Computed values

Compound; Symmetry; Case; Functional; Remark; Result
Ba5Co5O14; P-3m1; Hf substituting for Ba (6-fold site), 1 in 5; MGGAC; -; "net spin moment of the cell 9 μB; largest spin moment on one atom 2.986 μB"
trigonal BaVAsO6; P312; neutral O vacancy, 27-atom supercell; HSE06; doubtful; theoretical widest gap near the Fermi level 2.063 eV
tetragonal Co2NiB(110); I-4; 11.8-Å-thick slab; r²SCAN; -; largest spin moment on one atom 1.827 μB
monoclinic Cd3HgZn4S8; Pm; Al substitutional on Cd (site 3 of 3), 1/6 substitution; HSE06; -; "theoretical widest gap near the Fermi level 2.078 eV; theoretical gap between filled and empty levels 0.000 eV"